Calculated properties

* Sb2S2Te [I4/mmm]: PET-OMat-S (machine-learned potential) (remark: without LO-TO splitting) highest Γ-point phonon frequency 267 cm^-1
* AlInN8Y6 [C2/m, monoclinic], uniaxially strained by +1.5% along [100], zero transverse strain: PET-OMAD-S (machine-learned potential) (remark: without LO-TO splitting) highest Γ-point phonon frequency 593 cm^-1
* NaNbS2 [P63/mmc], -3.6% biaxial strain in the (10-10) plane: GGA-PBE (remark: without LO-TO splitting) highest Γ-point phonon frequency 423 cm^-1
* As2BSb [P-3m1, trigonal]: r²SCAN+rVV10 (remark: without LO-TO splitting) highest Γ-point phonon frequency 764 cm^-1
* Cd5Se4Te [I-4m2, tetragonal]: LDA (remark: without LO-TO splitting) highest Γ-point phonon frequency 207 cm^-1
* CrMoN2 [R-3m]: SevenNet-l3i5 (machine-learned potential) (remark: not the ground state; doubtful: it relaxed to a cell whose proportions differ from the given one's by over 8%; without LO-TO splitting) highest Γ-point phonon frequency 639 cm^-1
* C6Mo3TaW2 [P3m1, trigonal]: MACE-MPA-0 (machine-learned potential) (remark: without LO-TO splitting) highest Γ-point phonon frequency 618 cm^-1
* CuIr [P4/mmm, tetragonal]: SevenNet-l3i5 (machine-learned potential) (remark: without LO-TO splitting) highest Γ-point phonon frequency 193 cm^-1
* AgPb [Pm-3m, cubic]: GGA-PBE (remark: without LO-TO splitting) highest Γ-point phonon frequency 72 cm^-1
* rutile HfO2, at 12 gigapascals: GGA-PBE (remark: without LO-TO splitting) highest Γ-point phonon frequency 839 cm^-1; vs measured: HfO2 (monoclinic, P21/c) at ambient pressure: highest zone-centre phonon = 774 cm⁻¹ (highest Raman-active mode, Raman spectroscopy)
* BaSi4Sr [P-3m1, trigonal]: GGA-PBE (remark: without LO-TO splitting) highest Γ-point phonon frequency 399 cm^-1
* CoNiSi [F-43m]: PET-OMat-S (machine-learned potential) (remark: without LO-TO splitting) highest Γ-point phonon frequency 324 cm^-1